Calculated properties

| formula | space group | method | result |
|---|---|---|---|
| KUOF5 | I4mm, No. 107 | r2SCAN+rVV10 | mean atomic volume 25 Å3/atom |
| squaric acid (C4H2O4) | - | r2SCAN+rVV10 | crystal density 2.02 g/cc; E_hull (compound itself excluded from the hull) 303 meV per atom; E_coh 5.33 eV per atom |